Simulation summary

We ran HSE06 on r²SCAN geometries on an O atom (bonded to 1 In and 2 Ga; 3.81 Å from the defect) at interstitial H (charge -1; as a hydroxyl; nearest metals Zn at 2.7 Å, In at 2.7 Å, Ga at 3.0 Å, Ga at 3.1 Å and In at 3.2 Å) in a-InGaZnO4 at a low density of 5.24 g/cm³ (remark: such values missed their lab check; a learned potential made the glass; metals trap two of the electrons, and in HSE06 such forms are almost never as stable as charge +1; includes a lasting rearrangement of the glass) and found that its NQCC C_Q for ¹⁷O is 5.95 MHz.